Calculated properties

compound & symmetry & case & functional & remark & result \\
\hline
NbPd5Zn & P4/mmm & - & HISS & - & density of states within about 0.4 eV of the Fermi level 0.151 states/eV per atom \\
Ga6Ti10C & P-31m & point defect Ta(Ti) (site 1 of 3), 10% Ta substitution & HSE06 & - & density of states within about 0.4 eV of the Fermi level 0.569 states/eV per atom \\
Al5PtCo4 & P4/mmm & point defect V(Co)^{0} (site 2 of 2), calculated in a cell of 40 atoms & SOGGA & - & density of states within about 0.4 eV of the Fermi level 0.441 states/eV per atom \\
NiFe3Zr2 & P6_3/mmc & point defect V(Fe)^{0}, calculated in a cell of 36 atoms & BEEF-vdW & doubtful & density of states within about 0.4 eV of the Fermi level 1.020 states/eV per atom; spin polarisation near the Fermi level 2.98 %; net spin moment of the cell 1.307 μB; largest spin moment on one atom 1.666 μB \\
Cr4CoCuS8 & F-43m & point defect V(S)^{0} (next to 3 Cr and 1 Cu), calculated in a cell of 28 atoms & HSE06 & - & density of states within about 0.4 eV of the Fermi level 0.076 states/eV per atom; spin polarisation near the Fermi level 93.88 %; net spin moment of the cell 30 μB; largest spin moment on one atom 3.046 μB \\
W3TaS7Se & Pm & point defect Cu(i)^{0}, calculated in a cell of 24 atoms & optB88-vdW & - & density of states within about 0.4 eV of the Fermi level 0.138 states/eV per atom \\
Pd2Au5Ag & Pbam & Cd substituting for Ag, 1 in 4 & HSE06 & - & density of states within about 0.4 eV of the Fermi level 0.231 states/eV per atom \\
Pt3Ag3Te8 & R-3m & - & PBEsol & - & density of states within about 0.4 eV of the Fermi level 0.525 states/eV per atom \\
NbIrZn & P-62m & Ga substituting for Zn, 1 in 9 & PBEsol & - & density of states within about 0.4 eV of the Fermi level 0.691 states/eV per atom \\
CoUSrBaO6 & F-43m & - & r2SCAN & doubtful & density of states within about 0.4 eV of the Fermi level 0.475 states/eV per atom; spin polarisation near the Fermi level -70.44 % \\
AlPt5Mg4 & P4/mmm & point defect Mg(Pt)^{0} (site 1 of 3), calculated in a cell of 40 atoms & BEEF-vdW & - & density of states within about 0.4 eV of the Fermi level 0.250 states/eV per atom \\
CaInB2O6 & R-3 & Si substituting for B, 1 in 8 & r2SCAN+SOC & - & density of states within about 0.4 eV of the Fermi level 0.443 states/eV per atom \\